Simulation summary

| crystal | space group | case | theory | ionization potential (IP) [eV] |
|---|---|---|---|---|
| cubic potassium hydride | Fm$\bar{3}$m, #225 | (110) surface, 4.0 Å film | DFT-HSE06 | 4.20 |